* loss of one Cl atom from adsorbed SiCl₃OH to the surface, forming SiCl₂OH* and Cl*, on Si-terminated MoSi₂(112) in the tetragonal phase: RPBE//rev-vdW-DF2 (remark: not checked against measurements) reaction energy for separately adsorbed reactants and products -0.82 eV